DFT results

1. hcp Ru(0001) / 7.2 F atoms per nm² / CsCl-type RuAl(110) junction, listed from the bottom up, matched at 15:8 surface cells, strained by up to 2%, close-packed rows parallel: DFT-r2SCAN (remark: an idealized interface; a lower structure may exist) Bader charge of interlayer F, averaged over atoms -0.96 e, smallest distance between an fluorine atom and any aluminum atom 1.78 angstrom, smallest distance between an fluorine atom and any ruthenium atom 2.59 angstrom
2. the MnP-type PtSi(010) / 7.5 F atoms per nm² / MnP-type PtSi(010) junction, listed from the bottom up, close-packed rows parallel: DFT-r2SCAN (remark: an idealized interface) Bader charge of interlayer F, averaged over atoms -0.89 e, smallest distance between an fluorine atom and any silicon atom 1.59 angstrom, smallest distance between an fluorine atom and any platinum atom 2.83 angstrom
3. the C40 VSi2(0001) / 7 F atoms per nm² / C40 VSi2(0001) junction, listed from the bottom up, close-packed rows parallel: DFT-r2SCAN (remark: an idealized interface; a lower structure may exist) Bader charge of interlayer F, averaged over atoms -0.81 e, smallest distance between an fluorine atom and any silicon atom 1.67 angstrom, smallest distance between an fluorine atom and any vanadium atom 1.93 angstrom
4. Cu-Cu contact between fcc (111) faces with interfacial F at 12 at/nm², listed from the bottom up, close-packed rows parallel, the two leads aligned: DFT-r2SCAN (remark: an idealized interface) Bader charge of interlayer F, averaged over atoms -0.75 e, smallest distance between an fluorine atom and any copper atom 2.01 angstrom